Crystal	Case	Theory	Remark	Infrared intensity (per cell, field normal to the surface) [km/mol]
α-cristobalite SiO₂(101) surface with 4.9 single silanol groups per nm²	band of the rock of CH3 bonded to C (mixed with the C-C stretch of CH3 bonded to C; the 3rd highest in wavenumber of 3 such; one mode per cell) at the reacting site after the step O-H* + SiMe3(NEt2) → O-SiMe2(NEt2)* + CH4, 1.6 nm² cell	rev-vdW-DF2	not checked against measurements; the product may have lower forms	30